Computed values

ScSbO3 (R3m) / r²SCAN with spin–orbit coupling / band gap Eg including spin-orbit coupling (r2SCAN): 3.91 eV